{"compound": "Ca2NiPtZn", "space_group": "Imm2", "method": "r²SCAN", "Drude plasma energy ħΩ_p [eV]": 4.77, "RMS Fermi velocity [×10⁵ m/s]": 6.06, "ρ·λ [×10⁻¹⁶ Ω m²]": 13.9, "ħω_p,min [eV]": 4.11, "maximum plasma energy ħω_p [eV]": 5.36, "ρ_0λ along the best axis [×10⁻¹⁶ Ω m²]": 11.0}